DFT results

formula  symmetry  method  result
cubic Ba₄SiP₄  P-43n  an optimally tuned hybrid (PBE-based, with a spin-orbit correction)  theoretical E_g,dir − E_g,fund (OT hybrid functional) 0.00 eV
Ni2In-type CaF2  P63/mmc  an optimally tuned hybrid (PBE-based)  theoretical E_g,dir − E_g,fund (OT hybrid functional) 0.00 eV; optimally tuned α_SR 43.3 %; spread Ω of the Wannier function used in the optimal tuning 0.64 Å²
TlSe-type InTlSe₂  -  an optimally tuned hybrid (PBE-based, with a spin-orbit correction)  theoretical E_g,dir − E_g,fund (OT hybrid functional) 0.00 eV
tetragonal CuAgBaSiSe₄  I-4  an optimally tuned hybrid (PBE-based, with a spin-orbit correction)  theoretical E_g,dir − E_g,fund (OT hybrid functional) 0.39 eV
hexagonal SrLiP  P6₃/mmc  an optimally tuned hybrid (PBE-based, with a spin-orbit correction)  theoretical E_g,dir − E_g,fund (OT hybrid functional) 0.10 eV
cubic MgY₂Te₄  Fd-3m  an optimally tuned hybrid (PBE-based, with a spin-orbit correction)  theoretical E_g,dir − E_g,fund (OT hybrid functional) 0.00 eV